Computed values

Crystal  Space group  Case  Theory  Result  lab value
Al2ZnCu4Mn  P4/mmm, No. 123  -  PET-OMat-S (machine-learned potential)  bulk modulus K 120 GPa  -
NiCoZr2Ge2  P2_1/c, No. 14  2/2 superlattice  SevenNet-0 (machine-learned potential)  V/N 16 Å3/atom  -
D019 SnNi3  -  -  RPA@r²SCAN  ΔH_f -0.2 eV per atom  formation enthalpy = -93.8 kJ/mol (LT, 298 K)
PbSnTi6  P-3, No. 147  3/3 superlattice  MACE-MPA-0 (machine-learned potential)  ΔH_f -0.2 eV per atom  -